Task: estimate the DFT (r2SCAN) result for Zr28CuC24 [R-3, no. 148] (without spin polarization).
Answer: ρ_calc 6.47 g cm⁻³, E_coh per atom 7.46 eV per atom and N(E_F) 0.184 per eV per atom

Q: What does DFT (r2SCAN) give for Tc3N [P-6m2, no. 187]?
A: The ρ_calc is 10.72 g cm⁻³, the decomposition energy ΔE_d (compound minus competing phases) is -42 meV atom⁻¹, the E_coh per atom is 6.09 eV per atom and the N(E_F) is 0.50 per eV per atom.